Calculated properties

Crystal & Symmetry & Case & Method & Remark & Result \\
\hline
ScV2AlO6 & R3 & - & r2SCAN+rVV10 & - & degree of spin polarisation around E$_F$ 100 % \\
Hf$_5$MnRh$_4$ & P4/mmm & (110) facet, 9.0-Å-thick slab & HSEsol & - & degree of spin polarisation around E$_F$ -2.24 %; largest local magnetic moment (spin contribution) 3.889 Bohr magnetons \\
Fe$_2$Ni$_3$Cu & P4/mmm & (110) facet, 5.3-Å-thick slab & PBEsol & doubtful & degree of spin polarisation around E$_F$ -57.61 % \\
EuPt$_2$ & Fd$\bar{3}$m & Ir substituting for Pt, 1/16 substitution & HSEsol & - & degree of spin polarisation around E$_F$ 18.47 %; total magnetic moment per cell 56.87 Bohr magnetons; largest local magnetic moment (spin contribution) 7.003 Bohr magnetons \\
Mg$_2$Mo$_3$O$_8$ & P6$_3$mc & vanadium substituting for Mo, 1/6 substitution & PBEsol & - & degree of spin polarisation around E$_F$ -5.50 %; total magnetic moment per cell 0.955 Bohr magnetons; largest local magnetic moment (spin contribution) 0.431 Bohr magnetons \\
BaMnP & P4/nmm & (100) facet, 3.8-Å-thick slab & r2SCAN & doubtful & degree of spin polarisation around E$_F$ -32.00 % \\
NbCo2Te3 & P21/m & - & r2SCAN+rVV10 & doubtful: differences from other cells or methods may come from unequal k-meshes, smearings or other settings & degree of spin polarisation around E$_F$ -43.32 % \\
VSe$_5$ & - & Nb substituting for vanadium in a sheet, 1/6 substitution & r2SCAN & - & degree of spin polarisation around E$_F$ 15.49 %; total magnetic moment per cell 4.088 Bohr magnetons; largest local magnetic moment (spin contribution) 1.307 Bohr magnetons \\